Compound; Case; Theory; Remark; Result
Si at the Σ5 (210)[001] symmetric tilt grain boundary in fcc Ir; solute in place of Ir, solute density per area 6.05 nm⁻²; LAK + Landauer transport; "the same calculation in r2SCAN missed its lab check on pure metals' clean boundaries; the solute changed the boundary's structure; may not be converged"; "excess specific resistance relative to the clean boundary 0.519 fΩ m²; specific resistance 1.00 fΩ m²; mean electron reflection probability 67.0 %; Landauer conductance per unit cross-sectional area 0.6676 ×10¹⁵ S/m²"
N at the asymmetric 60° grain boundary (-9 3 4)/(-5 -1 20) in C11b MoSi2; lowest-energy configuration found, 3.32 solute atoms/nm²; r2SCAN + Landauer transport; "this method missed its lab check on pure metals' clean boundaries; the solute changed the boundary's structure; sensitive to the cell, as the crystal has few channels"; "excess specific resistance relative to the clean boundary 8.8 fΩ m²; specific resistance 29.8 fΩ m²; mean probability of electron backscattering into the (-9 3 4) grain for incidence from that grain 77.4 %; mean probability of electron backscattering into the (-5 -1 20) grain for incidence from that grain 80.8 %; Landauer conductance per unit cross-sectional area 0.02656 ×10¹⁵ S/m²"
Cl at the (10-12)[1-210] symmetric tilt grain boundary in hcp Ru; substituting for Ru, 2.92 solute atoms per nm²; PBEsol + Landauer transport; "the same calculation in r2SCAN missed its lab check on pure metals' clean boundaries; may not be converged"; "excess specific resistance relative to the clean boundary 0.119 fΩ m²; specific resistance 0.663 fΩ m²; mean electron reflection probability 53.4 %; Landauer conductance per unit cross-sectional area 0.8059 ×10¹⁵ S/m²"
Ru at the grain boundary of a Σ13 (431)[-111] symmetric tilt bicrystal of bcc Mo; solute in place of Mo, solute density per area 0.99 nm⁻²; LAK + Landauer transport; "the same calculation in r2SCAN missed its lab check on pure metals' clean boundaries; may not be converged"; "excess specific resistance relative to the clean boundary -0.001 fΩ m²; specific resistance 0.862 fΩ m²; mean electron reflection probability 49.6 %; Landauer conductance per unit cross-sectional area 0.5750 ×10¹⁵ S/m²"
Co substituting for Al at the Σ5 (310)[001] symmetric tilt grain boundary in CsCl-type NiAl; 3.86 solute atoms per nm²; PBEsol + Landauer transport; "the same calculation in r2SCAN missed its lab check on pure metals' clean boundaries; the functionals differ widely on the added resistance; what a magnetic solute adds depends strongly on the functional; may not be converged"; "excess specific resistance relative to the clean boundary 0.122 fΩ m²; specific resistance 0.678 fΩ m²; mean electron reflection probability 40.5 %; Landauer conductance per unit cross-sectional area 0.5980 ×10¹⁵ S/m²"
Ta at the Σ11 (113) symmetric tilt boundary about [1-10] in fcc Cu; solute in place of Cu, solute density per area 4.72 nm⁻²; r2SCAN + Landauer transport; "this method missed its lab check on pure metals' clean boundaries; may not be converged"; "excess specific resistance relative to the clean boundary 0.85 fΩ m²; specific resistance 0.915 fΩ m²; mean electron reflection probability 51.0 %; Landauer conductance per unit cross-sectional area 0.5568 ×10¹⁵ S/m²"
N solute at the fcc Rh Σ5 (001) twist boundary; interstitially segregated, 2.77 solute atoms per square nanometre; r2SCAN + Landauer transport; "this method missed its lab check on pure metals' clean boundaries; may not be converged"; "excess specific resistance relative to the clean boundary 0.060 fΩ m²; specific resistance 0.458 fΩ m²; mean electron reflection probability 52.1 %; Landauer conductance per unit cross-sectional area 1.139 ×10¹⁵ S/m²"
interstitial F at the Σ11 (113)[1-10] symmetric tilt grain boundary in L12 Al3Sc; 1.81 solute atoms per nm²; LAK + Landauer transport; "the same calculation in r2SCAN missed its lab check on pure metals' clean boundaries; may not be converged"; "excess specific resistance relative to the clean boundary -0.27 fΩ m²; specific resistance 1.51 fΩ m²; mean electron reflection probability 46.3 %; Landauer conductance per unit cross-sectional area 0.3067 ×10¹⁵ S/m²"
B at the Σ3 [1-10] symmetric tilt grain boundary with (111) boundary plane in bcc W; interstitially segregated, 2.87 solute atoms per square nanometre; PBEsol + spin-orbit coupling + Landauer transport; "the same calculation in r2SCAN missed its lab check on pure metals' clean boundaries; may not be converged"; "excess specific resistance relative to the clean boundary -0.090 fΩ m²; specific resistance 1.36 fΩ m²; mean electron reflection probability 51.8 %; Landauer conductance per unit cross-sectional area 0.3819 ×10¹⁵ S/m²"
substitutional Si on Ti sites at the (131) twin boundary in C54 TiSi2; 2.74 solute atoms per square nanometre, a-axis shortest, c-axis longest; PBEsol + Landauer transport; "the same calculation in r2SCAN missed its lab check on pure metals' clean boundaries; may not be converged"; "excess specific resistance relative to the clean boundary -0.11 fΩ m²; specific resistance 1.81 fΩ m²; mean electron reflection probability 53.0 %; Landauer conductance per unit cross-sectional area 0.2930 ×10¹⁵ S/m²"
(110)-twinned MnP-type NiSi with Si replaced by Ni at the twin boundary; with 2.94 solute atoms per square nanometre; r2SCAN + Landauer transport; "this method missed its lab check on pure metals' clean boundaries; may not be converged"; "excess specific resistance relative to the clean boundary 0.39 fΩ m²; specific resistance 1.56 fΩ m²; mean electron reflection probability 48.5 %; Landauer conductance per unit cross-sectional area 0.3113 ×10¹⁵ S/m²"
interstitial O at the asymmetric 61.9° grain boundary (1 -5 5)/(-7 -1 1) (Σ17) in fluorite CoSi2; site ranked 11 of 77 from the most stable by a learned potential, 0.99 solute atoms per nm²; LAK + Landauer transport; "the same calculation in r2SCAN missed its lab check on pure metals' clean boundaries; may depend on the cell's size; may not be converged"; "excess specific resistance relative to the clean boundary -0.020 fΩ m²; specific resistance 3.07 fΩ m²; mean probability of electron backscattering into the (1 -5 5) grain for incidence from that grain 71.0 %; mean probability of electron backscattering into the (-7 -1 1) grain for incidence from that grain 70.6 %; Landauer conductance per unit cross-sectional area 0.2305 ×10¹⁵ S/m²"